DFT results

compound & symmetry & method & alloy formation enthalpy from the I41md parent compounds YRhP and CeRhP [meV per atom] \\
\hline
monoclinic Rh4YCe3P4 & C2 & PET-OMat-S (machine-learned potential) & 2.243 \\